DFT results

r2SCAN meta-GGA run on Pb2AlUS6 (lead aluminum uranium sulfide) in P21/c, #14 finished: calculated band gap = 1.02 eV
HSE06 hybrid DFT run on BiU2N2 in I4/mmm finished: calculated band gap = 0.00 eV
r2SCAN+rVV10 run on FrMgAuS2 (francium magnesium gold sulfide) in Cmme, #67 finished: calculated band gap = 2.40 eV
HSE06 hybrid DFT run on CeCr2VO6 (cerium chromium vanadium oxide) in R3, #146 finished: calculated band gap = 2.29 eV
HSE06 hybrid DFT run on Bi3AuO7 in C2221 finished: calculated band gap = 0.05 eV
HSE06 hybrid DFT run on CaSnC2O6 in R-3, #148 finished: calculated band gap = 4.81 eV
HSE06 hybrid DFT run on CeAc2N3 (cerium actinium nitride) in Cmc21, #36 finished: calculated band gap = 1.07 eV
HSE06 hybrid DFT run on Ga2NiTeO6 in C2/c, #15 finished: calculated band gap = 3.94 eV
HSE06 hybrid DFT run on Gd6SeO12 in R-3, #148 finished: calculated band gap = 3.69 eV
GW (G0W0 from r2SCAN) run on BaSrC2O6 in C2/c, #15 finished: calculated band gap = 8.04 eV
HSE06 hybrid DFT run on PbMn(SO4)2 in P43212 finished: calculated band gap = 5.65 eV
HSE06 hybrid DFT run on SrSn2S3 in P21/c finished: calculated band gap = 1.43 eV
HSE06 hybrid DFT run on NbMnP2 (niobium manganese phosphide) in Pnma, #62 finished: calculated band gap = 0.00 eV
HSE06 hybrid DFT run on CsSrHoCl6 in P312 (remark: 4f levels left out) finished: calculated band gap = 7.01 eV
HSE06 hybrid DFT run on K6Si2O7 in P21/c, #14 finished: calculated band gap = 5.25 eV
HSE06 hybrid DFT run on CaNb2O4 (calcium niobium oxide) in Pbcm, #57 finished: calculated band gap = 2.09 eV
r2SCAN meta-GGA run on intermetallic LaRuCuGa2 in P4/nmm, #129 finished: calculated band gap = 0.00 eV
HSE06 hybrid DFT run on Nb3WSe8 (niobium tungsten selenide) in Cm, #8 finished: calculated band gap = 0.00 eV
HSE06 hybrid DFT run on CaGaAlS4 (calcium gallium aluminum sulfide) in Cmcm, #63 finished: calculated band gap = 2.80 eV
HSE06 hybrid DFT run on Mo3WTe4Se4 in P3m1, #156 finished: calculated band gap = 0.63 eV
r2SCAN+rVV10 run on tetrafluoroethylene in P21/c, #14 finished: calculated band gap = 5.47 eV
HSE06 hybrid DFT run on AuTeO4 in C2/m, #12 finished: calculated band gap = 1.43 eV
HSE06 hybrid DFT run on CuScW2O8 (copper scandium tungsten oxide) in P-1, #2 finished: calculated band gap = 2.10 eV
HSE06 hybrid DFT run on Ag6BrCl5 in P3m1, #156 finished: calculated band gap = 2.44 eV
HSE06 hybrid DFT run on CoAlF5 in C2/m finished: calculated band gap = 5.17 eV
HSE06 hybrid DFT run on Sr7LaFe8O24 (strontium lanthanum iron oxide) in Pm-3m, #221 finished: calculated band gap = 0.00 eV
r2SCAN meta-GGA run on intermetallic La3Ru2Zn9 in Immm, #71 finished: calculated band gap = 0.00 eV
r2SCAN+rVV10 run on SOF2 in P21/c finished: calculated band gap = 5.63 eV
HSE06 hybrid DFT run on Ba2MnHfO6 in Fm-3m finished: calculated band gap = 3.52 eV
r2SCAN meta-GGA run on MgPt2Zn in I4/mmm finished: calculated band gap = 0.00 eV
r2SCAN meta-GGA run on intermetallic Sr8GaAl2 in C2/m, #12 finished: calculated band gap = 0.00 eV
HSE06 hybrid DFT run on Ta4Rh5Sb5 (tantalum rhodium antimonide) in I-4, #82 finished: calculated band gap = 1.58 eV